| Formula | Symmetry | System | Theory | Remark | Result |
|---|---|---|---|---|---|
| orthorhombic Fe₄Co₂PtNi₃ | Amm2 | - | vdW-DF2 | - | density of states within about 0.2 eV of the Fermi level 0.820 states/eV per atom; spin polarisation near the Fermi level -44.44 %; largest spin moment on one atom 2.683 μB |
| monoclinic Mg₄Te₂I₃Br | Cm | - | EV93 | - | hole mass (harmonic mean over directions) 0.496 m_e |
| rhombohedral NaRuO₃ | R3̄m | - | r²SCAN | - | density of states within about 0.2 eV of the Fermi level 0.506 states/eV per atom |
| tetragonal La₃Ni₂S₆ | I4/mmm | +1.2% biaxial strain in the (001) plane | PBEsol+DMFT | - | largest lasting moment of a d shell in the paramagnet 0.538 μB; largest instantaneous moment of a d shell 1.071 μB; mass enhancement of the quasiparticles 2.915 |
| tetragonal HfMn₂Al₅ | I4/mmm | - | PBEsol | - | volume 15 Å³/atom |
| monoclinic ZrMoWO₈ | Cm | +0.75% uniaxial strain along [010] | PBEsol | - | mean electron effective mass 0.83 m_e |
| Mg2PdO4 | Cmmm | - | MACE-MPA-0 (machine-learned potential) | - | shear modulus (Hill average) 54.85 GPa; Young's modulus (Hill average) 139.8 GPa; Poisson's ratio (Hill average) 0.274; longitudinal speed of sound in a polycrystal 6.219 km/s; transverse speed of sound in a polycrystal 3.469 km/s; elastic Debye temperature 510.9 K |
| orthorhombic MgV₂O₄ | Cmcm | - | PBEsol | not the ground state | bulk modulus 202 GPa |
| MgTiCl6 | P3 | - | HSE06 | - | calculated band gap 2.7 eV |
| orthorhombic BaCu₃O₄ | Cmmm | - | r²SCAN | doubtful | net magnetic moment 0.1 μB/atom |
| tetragonal Sc₄In₂AlN₇ | I4mm | - | r²SCAN | - | density 5.532 g/cm³; mean distance to the nearest neighbour 2.168 Å; lattice constant a 3.195 Å; lattice constant c 31.43 Å; mean distance from the Al site to its 6 nearest neighbours 2.186 Å |
| rhombohedral Fe₂Te₃ | R3̄ | - | MACE-MPA-0 (machine-learned potential) | without LO-TO splitting | highest zone-center phonon frequency 202 cm-1 |
| orthorhombic Pt₂Al | Pmma | -1% biaxial strain in the (100) plane | r²SCAN | - | volume 14 Å³/atom |
| ZrCu4Zn | F-43m | - | LDA | - | density of states within about 0.2 eV of the Fermi level 0.269 states/eV per atom |
| monoclinic Ti₂ZrMoC₄ | C2/m | - | PET-OMat-S (machine-learned potential) | - | shear modulus (Hill average) 171.8 GPa; Young's modulus (Hill average) 421.6 GPa; Poisson's ratio (Hill average) 0.227; longitudinal speed of sound in a polycrystal 8.772 km/s; transverse speed of sound in a polycrystal 5.212 km/s; elastic Debye temperature 775.8 K |
| InGeP | P3m1 | on the lattice of AlGeP | r²SCAN | - | mean distance to the nearest neighbour 2.352 Å; mean distance from the In site to its 4 nearest neighbours 2.433 Å |
| orthorhombic Ag₂CdTiSSe₃ | Amm2 | - | r²SCAN | - | calculated smallest direct gap 0.692 eV |
| trigonal Zn₇HgSe₇Te | P3m1 | -1% uniaxial strain along [0001] | PBE0 | - | calculated band gap 1.9 eV |
| monoclinic Y₄Hf₂As₅P | Cm | - | MACE-MPA-0 (machine-learned potential) | - | volume 22 Å³/atom |
| cubic Ag₇Ge | Fm3̄m | +1% biaxial strain in the (001) plane, other dimensions held | r²SCAN | - | mean distance to the nearest neighbour 2.918 Å; shortest distance from Ge to its first shell of neighbours 2.918 Å; longest distance from Ge to its first shell of neighbours 2.933 Å |
| ZnMnAsO | P4/nmm | spins up-up-down-down | r²SCAN | - | largest spin moment on one atom 4.055 μB; energy relative to the parallel start 72.42 meV per Mn atom |
| monoclinic Pt₂Pd₂Co₅ | C2/m | - | EAM (force field) | - | volume 13 Å³/atom |
| orthorhombic PbGe₂Si₅ | Pmm2 | - | GFN1-xTB (tight binding) | - | lowest optical phonon at the zone centre (negative if imaginary) 26.12 cm⁻¹ |
| tetragonal LaCoGe₃ | I4mm | +1% biaxial strain in the (001) plane | r²SCAN | - | strain normal to the (001) plane -0.701 % |